formula  space group  system  method  remark  result
Ge2BiSb3Te8  Pm, #6  neutral Te-site vacancy (V_Te) (site 6 of 8), 28-atom supercell  rev-vdW-DF2  -  calculated width of the largest electronic gap close to EF 0.202 eV; calculated electronic gap between occupied and empty levels 0.202 eV
Ni2Cu3Al5  P4/mmm, #123  (110) surface plane, film 6.2 angstroms in thickness  DFT-PBE  -  density of electronic states g(E) within roughly 0.2 eV on either side of the Fermi level 0.354 states/eV per atom
CuAg3SO  R3m  -  DFT-r2SCAN  -  harmonic mean of the directional hole effective masses 0.459 m_e; maximum zone-centre phonon frequency ω_max of the modelled cell 606.6 cm⁻¹; Ag4SO–Cu4SO mixing energy (P-43m endmembers as reference) -21.38 meV/atom
InAlNSb  R3m, #160  neutral N-site vacancy (V_N), 28-atom host supercell, chemical potentials taken from the elemental phases  DFT (LDA)  -  ΔEf 0.22 eV
In4AlN2Sb3  R3m, #160  (11-20) surface plane, film 8.3 angstroms in thickness  PET-MAD-S 1.6 (machine-learned potential)  -  specific surface energy 0.19 J/m2
TiSn3S4Te4  C2/m, #12  -  DFT-r2SCAN  -  unit cell dimension a 12.83 Å; b-axis length 8.564 Å; length of lattice vector c 7.312 Å; ρ 5.169 g/cm3; mean nearest-neighbour (NN) spacing 2.646 Å; conventional-cell β 123.5 °
NbPBr  P-6m2  neutral P-on-Nb antisite (next to 6 P), under -0.75% of biaxial strain in the (0001) plane, 24-atom cell, from the pure elements  PBE+D3(BJ)  -  ΔEf 1.98 eV
MgCd2ZnS4  P3m1, #156  (11-20) surface plane, film 6.0 angstroms in thickness  HSE06@PBE  -  calculated bandgap 3.40 eV
Nb3WS3Se4Te  Cm  -  r²SCAN+rVV10  doubtful: it includes the strain energy of another functional's geometry  W4S3Se4Te–Nb4S3Se4Te mixing energy (Cm endmembers as reference) 1.316 meV/atom
MgZn2Te3  Imm2, #44  (100) surface plane, film 10.9 angstroms in thickness  DFT (LDA)  -  conduction band minimum below the vacuum level 3.73 eV
PdPtSe4O10  P-1, #2  -  PW91  doubtful  harmonic mean of the directional hole effective masses 1.639 m_e
O1-CoO2  P-3m1  -  LDA (VWN)  -  density of electronic states g(E) within roughly 0.2 eV on either side of the Fermi level 0.928 states/eV per atom; mean Fermi speed 1.586 10⁵ m/s; spin polarization near the Fermi level -36.40 %; largest atomic spin magnetic moment 0.475 μ_B
Mg9ZnCd2O12  C2/m, #12  -  DFT-PBE  -  harmonic mean of the directional hole effective masses 1.030 m_e; Mg3ZnO4–Mg3CdO4 mixing energy (R-3m endmembers as reference) 10.79 meV/atom
1T-SnSe2  P-3m1  neutral Sn-on-Se antisite, 27-atom cell, Se-rich  DFT (LDA)  -  ΔEf 2.55 eV
HfNi4As2  P4_2/mnm, #136  neutral antisite Ni on the Hf sublattice (Ni_Hf), 28-atom supercell  DFT-r2SCAN  -  average outward displacement of the defect's nearest neighbors -0.018 Å; greatest distance moved by any host atom 0.277 Å
L12 trinickel silicide  -  Sn-on-Si substitution (Sn_Si), substituted fraction x = 1/8  DFT-PBE  doubtful  density of electronic states g(E) within roughly 0.4 eV on either side of the Fermi level 0.561 states/eV per atom
WReS2TeSe  Pm, #6  -  r²SCAN+rVV10  -  calculated bandgap 0.00 eV
WRh3  P6_3/mmc, #194  (0001) surface plane, film 6.6 angstroms in thickness  DFT-PBE  -  mean nearest-neighbour (NN) spacing 2.636 Å; z_max − z_min of the slab's atomic positions 4.324 Å; shortest interatomic distance d_min 2.614 Å
niobium diarsenide  C2/m, #12  (100) surface plane, film 16.3 angstroms in thickness  DFT-PBEsol  -  mean nearest-neighbour (NN) spacing 2.604 Å; z_max − z_min of the slab's atomic positions 14.55 Å; shortest interatomic distance d_min 2.472 Å
MgZnAl4O8  F-43m  neutral Al vacancy, 28-atom cell  DFT-PBE  -  net spin magnetic moment per cell 3 μ_B; largest atomic spin magnetic moment 0.389 μ_B
WMoO4  Cm  -  PBE+D3(BJ)  -  mean interlayer distance 4.980 Å
rock-salt HfC  Fm-3m  B substituting for C, 1 in 16  MACE-MPA-0 (machine-learned potential)  -  ΔE_sub 1.55 eV
AgCuNiSn  Pmn2_1, #31  (100) surface plane, film 6.7 angstroms in thickness  MACE-MPA-0 (machine-learned potential)  -  specific surface energy 0.84 J/m2
In2SeS  P3m1  sheet, 1 layer  DFT-PBE  doubtful  ionization potential 6.30 eV